DFT results

formula	system	method	Ge-N WBO (bond to leaving group)	IAO partial charge of the central Ge [e]	intrinsic atomic orbital (IAO) charge of the departing nitrogen [e]
fifth transition state in the aqueous cleavage of the Ge-N bond of GeF3-NHGe(OH)3 (a cluster model of the oxidised surface of a nitride of Ge) by water	3 further explicit waters, in pure water, associative path; at this point: Ge-N breaks	ωB97M-V/SMD//B3LYP-D4	0.03	1.89	-0.97